crystal, case, method, remark, result
C at an interstitial site near the interface of nitrided SiO₂ on 4H-SiC(112̄0), "0.9 Å into the 4H-SiC from interface 2, bonded to 1 O at charge +2, bonded to 1 N + 3 Si at charge -2, Fermi level at the VBM of 4H-SiC, against graphite", HSE06, one site in one model; not converged with the cell's size; its depth differs with its charge; not checked against measurements, E_f (q = +2) 3.62 eV
bare β-Si₃N₄ (0001) surface, "I atom (bonded to Si of the surface) of reacted SiH2I2 (split into H2ISi (on N and Si) and I (on Si)), 0.67 nm⁻² coverage", PBEsol ΔSCF on r2SCAN+rVV10 geometries, "its lab check passed, but had no case like this; the surface is metastable, as it has a lower form; other products may be lower", "I 3d5/2 binding energy (referenced to the vacuum level of the adsorbate-free surface, calibrated to one measured line) 625.47 eV"
pristine tungsten (110) surface, "one impact of a neutral 5 eV F atom, 0 K slab, normal-incidence trajectory whose line lies 0.87 Å from one W at the top and 0.84 Å from another W 2.1 Å under the top", r2SCAN molecular dynamics, "one trajectory, not a mean", maximum depth d_max of F below the topmost host atom (negative above it) -1.11 Å; projectile–W d_min over the whole run 1.46 Å; maximum recoil energy of any W target atom 1.55 eV
amorphous Al2O3 between TaN(001) electrodes with 4.8 more O per nm², O atom (bonded to 3 Al at 1.77 to 2.11 Å; 2.1 Å from the defect's centre; 3.4 Å into the amorphous Al2O3 from the electrode's outer plane) at an O vacancy (2.0 Å into the amorphous Al2O3 from the electrode's outer plane) in a stack, LAK ΔSCF on r2SCAN geometries, "atoms' shifts narrowly missed their lab check; one small model of the interface; the stack has a lower, rebuilt form; includes a wider rearrangement of the stack; the oxide's binding energies are probably too high", "O 1s XPS peak position in binding energy (EF = 0, calibrated to one measured peak) 532.11 eV"
the gas-phase protolysis TaCp(CO)4 + HCOOH → Ta(HCOO)(CO)4 + CpH, -, transition-state theory with Eckart tunneling on ωB97M-V//ωB97X-D3(BJ), this method missed its lab check on rates, log10 of the per-collision reaction probability at 100 °C in the high-pressure limit -27.1; log10 of the per-collision reaction probability at 200 °C in the high-pressure limit -22.7; log10 of the per-collision reaction probability at 300 °C in the high-pressure limit -19.8; log10 of the per-collision reaction probability at 400 °C in the high-pressure limit -17.7
GaN, "Si replacing Ga neighboring Li replacing Ga (SiGa–LiGa), most stable configuration of each charge state", HSE06, not checked against measurements, "change in defect formation energy at -1.5% volumetric strain under hydrostatic deformation, charge state -1, Fermi level at the VBM -91 meV; change in defect formation energy at +1.5% volumetric strain under hydrostatic deformation, charge state -1, Fermi level at the VBM 79 meV; formation energy at -2% (001) biaxial strain relative to the unstrained crystal, charge state -1, Fermi level at the valence band maximum -280 meV; formation energy at +2% (001) biaxial strain relative to the unstrained crystal, charge state -1, Fermi level at the valence band maximum 51 meV; change in defect formation energy at -1% strain under uniaxial stress along [100] for charge state -1, most favorable orientation, Fermi level at the VBM -80 meV; change in defect formation energy at +1% strain under uniaxial stress along [100] for charge state -1, most favorable orientation, Fermi level at the VBM 0 meV"
Si(100)-(2×1):F with one F per dimer atom, "etch step F2(g) → F (on a further Si) + F (on the site's neighbour Si and the site's own Si), with the surface's Si-Si (the named bond) parted (the first reaction of F2 near the Si-Si back bond of (*Si)2(*SiF)SiF; biaxially strained by -2%), in-plane cell area of 1.14 nm²", r2SCAN+rVV10, this method missed its lab check on barriers; another bond may react more easily, activation energy from the adsorbed state 0.00 eV; transition-state energy relative to the separated reactants -0.22 eV; reverse barrier height 5.55 eV; overall energy barrier (largest rise from any state to a later one) 0.00 eV
amorphous oxide of In and Ga in the atomic ratio 1:1, "O atom (bonded to 3 In and 1 Ga; 3.83 Å from the defect) at interstitial H (charge -1; as a hydroxyl; nearest metals Ga at 2.6 Å, In at 2.7 Å, In at 2.9 Å, In at 2.9 Å and Ga at 2.9 Å)", LAK on r2SCAN geometries, "such values missed their lab check; a learned potential made the glass; metals trap two of the electrons, and in HSE06 such forms are almost never as stable as charge +1", electric quadrupole coupling constant C_Q of the O-17 nucleus -1.35 MHz
amorphous In-Ga-Zn oxide (In:Ga:Zn = 2:1:3), "Zn atom (bonded to 4 O; 3.75 Å from the defect) at an O vacancy (charge +2; the missing O was bonded to 2 In and 2 Zn; nearest metals In at 2.4 Å, In at 2.4 Å, Zn at 2.6 Å, Zn at 3.4 Å and Zn at 3.5 Å)", LAK on r2SCAN geometries, such values missed their lab check; a learned potential made the glass, ⁶⁷Zn quadrupolar coupling constant C_Q 21.6 MHz
amorphous-phase AlOF, "ligand transfer F* + AlH(CH3)2 → H* + AlF(CH3)2, which hands H to a top Al atom (originally bonded to 4 F and 2 O), cell area 1.39 nm²", r2SCAN+rVV10, not checked against measurements; one site of one small amorphous model; the ligand ends on another atom; the starting site has a lower form, reaction energy from the separated reactants to the separated products 0.17 eV; ΔE_des of the gaseous product 1.83 eV
3C-SiC, "H interstitial defect neighboring B replacing C (Hᵢ–B_C), 3C polytype, charge 0, C2v symmetry, local vibrational mode: the 2nd highest of 3, a bend or wag of H across its bond to B", r²SCAN, -, fraction of the mode's kinetic energy localized on the defect's H atom 0.95; vibration angle of the defect's H atom from a ⟨110⟩ direction 0 deg
α-cristobalite SiO₂(101) slab bearing 4.9 single silanols (≡Si-OH) per square nanometer of surface, "band of the O-H stretch of OH bonded to Al (2 modes per cell) at the reacting site before the step Al-O-H* + HfCl4 → Al-O-HfCl3* + HCl (earlier: AlMe3 monomer binds at O-H and loses Me as CH4, then H2O replaces the grafted group's Me with OH, releasing CH4 (twice)), simulation cell of 1.6 nm²", PBEsol, "not checked against measurements; rough, from few k-points", IR band intensity per simulation cell (sum over both field directions parallel to the surface) 66 km/mol
Na monomer on Al(111), -, r2SCAN+rVV10, this method missed its lab check on barriers, hopping diffusion barrier E_hop along the lowest-barrier direction 0.011 eV
SnF4(001), "top Sn atom (originally bonded to 6 F) carrying 2 I (the surface has 2 F fewer), 1.65 nm² cell", r2SCAN+rVV10, a state may be metastable, Bader net atomic charge (NAC) of Sn 2.27 e; total Bader charge on the ligands -0.41 e; outward displacement of the Sn atom 0.58 Å; shortest tin–surface bond length 2.05 Å; number of bonds still linking the Sn atom to the surface 3
"C replacing O, with added H, close to the interface of the a-SiO₂/a-InGaZnO₄ heterostructure, model no. 2", "z = 1.9 Å into amorphous InGaZnO₄, with z = 0 at interface 1", HISS, one site in one model; includes a wider rearrangement of the stack; an unsure charge correction; its depth differs with its charge; not checked against measurements, "binding energy of H relative to a free H atom (positive if bound), Fermi level at the CBM of amorphous InGaZnO₄ 3.84 eV"
gaseous Sc(OH)(OiPr)2, name: hydroxodiisopropoxoscandium, ωB97X-D3(BJ), -, q_Hirshfeld(Sc) 0.80 e; Hirshfeld (stockholder) charge of coordinated OH -0.29 e; Hirshfeld charge on each isopropoxo ligand -0.25 e